First-principles data

Task: estimate the r2SCAN+rVV10 result for MgCu₂GeTe₄(1 1 0) surface (I4̄2m, #121) (remark: may be polar).
Answer: specific surface energy 0.55 J m⁻²

Q: What does the study of adsorption in HSE06+D4 (starting from r2SCAN's structures) give for the (100) surface of monoclinic LaTaO4 (P21/c)?
A: The E_ads of H₂O (HSE06+D4) is -0.87 eV.